Simulation summary

Task: estimate the r²SCAN result for an As vacancy–F complex in the interface region of Al2O3 on the As-terminated (001) surface of GaAs (at a depth of 0.7 Å in GaAs, measured from interface 1 between its upper As-terminated (001) face and Al2O3) (remark: one site in one model; includes a wider rearrangement of the stack; the defect moves or rebonds away from this site; its depth differs with its charge; not checked against measurements).
Answer: ΔEb (positive if bound) with respect to F_i 8.9 Å deep in the GaAs, EF at midgap(GaAs) 3.29 eV and binding energy (positive if bound) relative to interstitial F 8.9 Å into the GaAs, Fermi level at the CBM of GaAs 2.44 eV